First-principles data

Calculations on F_{O}–Ga_{Hf} in ordered Hf₀.₅Zr₀.₅O₂ (space group Pc, monoclinic) (polar orthorhombic phase, Hf and Zr in alternate (001) planes, charge -1, spin 1/2, on the O site with 2 Hf and 1 Zr at a mean 2.11 Å, about C1 symmetry, nucleus: O with 1 Ga at 2.00 Å and 2 Zr at 2.01 to 2.12 Å, 2.0 Å from the atom with the most spin) with HSE (remark: this charge is never the stable one) yield a Np↑ − Np↓ in the atom's PAW sphere of 0.028 electrons.
Calculations on a Cl atom (bonded to Ta, and to Ti of the surface; one of 2 alike) of intact adsorbed TaCl5 on bare anatase TiO2(101) (coverage 0.86 per nm²) with HSE06 ΔSCF on r2SCAN+rVV10 geometries (remark: its lab check passed, but had no case like this) yield a BE(Cl 2p3/2) relative to E_vac of the surface prior to adsorption (single-line experimental calibration) of 204.06 eV.
Calculations on tetragonal (P42/nmc) ZrO₂ co-doped with 6.25 at.% Mg and 6.25 at.% W (cation basis) (stress-free, one quasi-random Zr28Mg2W2O64 cell) with r2SCAN+rVV10 (remark: the tetragonal cell is distorted, and is tetragonal only on average) yield an effective coordination number of oxygen of 3.0 and a mean O bond length of 2.105 Å.
With r2SCAN with HSE06 band edges, we obtain for an Auᵢ center in ordered Ga₀.₈₇₅Al₀.₁₂₅As (space group F4̄3m, cubic) (an ordered alloy, with the pure elements as reservoirs) (remark: a lower state may be missing; not checked against measurements) an E_form (EF at midgap) of 2.48 eV and an equilibrium charge state for a mid-gap Fermi level of 1 e.